With HSE, we obtain for Ga4PNAs2 (Pm, #6) a volume of 18.9 Å³ per atom.
Calculations on Mg2CdZnO4 (R-3m, #166) (under 5 GPa) with HSE06+BSE yield a n_BSE(589 nm) of 2.015.